According to r2SCAN, NiCu$_2$Al$_3$ (space group P4/mmm, tetragonal) has a density of states within about 0.2 eV of the Fermi level of 0.195 states/eV per atom.